At the DD-PBE0 on HSE06 geometries level, a complex of substitutional nitrogen and an oxygen interstitial defect (N_Ge–O_i) in diamond-cubic Ge (at the measured lattice, charge 0, spin 1/2, about C1 symmetry, nucleus: Ge with 4 Ge at 2.45 Å, 6.17 Å from the atom with the most spin) (remark: the isotropic part lacks core polarization) shows a ⁷³Ge Fermi contact hyperfine interaction of -11.3 MHz and a ⁷³Ge axial hyperfine parameter b (defined by A∥ = a + 2b) of -1.01 MHz.